| Crystal | Space group | Functional | Result |
|---|---|---|---|
| SiSb2 | Pbam | r²SCAN+rVV10 shifted to the HSE06 gap | zero-frequency electronic refractive index 4.01; optical permittivity ε_opt 16.1; refractive index at a wavelength of 589 nm 5.27; double refraction at long wavelengths 0.075; birefringence Δn at 589 nm 0.624; photon energy hν at the 1 per micron onset of direct absorption 0.95 eV |
| Sc2IrGa6 | Cmmm | r2SCAN | computed electronic band gap 0.00 eV |
| C8H7CuF3N4O4S | Cc | r²SCAN+rVV10 | Bader partial charge averaged over Cu sites 1.21 e; Bader partial charge averaged over C sites 0.68 e; Bader partial charge averaged over O sites -1.34 e; Bader partial charge averaged over N sites -1.07 e; Bader partial charge averaged over H sites 0.22 e; Bader partial charge averaged over S sites 3.49 e |
| NaSbCl2F4 | P42/m | r2SCAN | electron eff. mass (ab plane) 0.77 m₀; effective electron mass in the c direction 1.8 m₀ |
| Nb6FeRu | I4/mmm | r2SCAN | rigidity modulus 63.2 GPa; E-modulus 171 GPa; transverse contraction ratio 0.35; crystal density 8.89 g cm⁻³; bulk modulus 191 GPa; universal anisotropy 0.13 |
| AgInW2O8 | P2/c | r²SCAN shifted to the HSE06 gap | n_b(589 nm) 2.22; refractive index at 22° from [001] at a wavelength of 589 nm 2.27; refractive index at 589 nm for light polarized at 23° to a 2.38 |
| YScIr2 | Fm-3m | r2SCAN | number of electrons in occupied 4d states per Y atom 2.3; band center ε_4d − E_F of occupied Y states -3.22 eV; number of electrons in occupied 3d states per Sc atom 1.7; band center ε_3d − E_F of occupied Sc states -2.82 eV; number of electrons in occupied 5d states per Ir atom 8.1; band center ε_5d − E_F of occupied Ir states -2.87 eV |
| HfTa2Ru3 | Cmmm | r2SCAN | net magnetization 0.16 Bohr magnetons per atom |
| Hf6Co5Cu | Immm | r2SCAN | computed E_g (with SOC) 0.00 eV |
| Hf2PtZn | Amm2 | r2SCAN | Fermi-level DOS including spin-orbit effects 0.70 per eV per atom; cohesive energy with SOC 5.35 eV/atom |
| EuNiAtO6 | P312 | r²SCAN+U | nearest-neighbour At–O distance 2.00 Å; nearest-neighbour Ni–O distance 2.05 Å; nearest-neighbour Eu–O distance 2.36 Å |
| CuInSn2Se5 | Cmc21 | r²SCAN+rVV10 | mean Bader basin volume V_Bader of Cu 13.9 Å³; mean Bader basin volume V_Bader of In 18.6 Å³; mean Bader basin volume V_Bader of Sn 23.4 Å³; mean Bader basin volume V_Bader of Se 30.0 Å³ |